First-principles data

| Formula | Case | Method | Remark | Shift of the onset of the O K-edge absorption (relative to the same atom without the defect) [eV] | Shift of the centroid of the O K-edge absorption (relative to the same atom without the defect) [eV] |
|---|---|---|---|---|---|
| amorphous InGaZnO4 (cooled at 3 K/ps) | O atom (of a hydroxyl; neighbours Ga at 1.87 Å (which has 4 O), Zn at 2.00 Å (4 O); H at 0.989 Å; 0.99 Å from the defect) at interstitial H (charge +1; as a hydroxyl; nearest metals Ga at 2.3 Å, Zn at 2.4 Å, Zn at 2.5 Å, Ga at 2.6 Å and Zn at 3.2 Å) | r2SCAN with half a core hole | such values missed their lab check; a learned potential made the glass | 1.54 | 1.51 |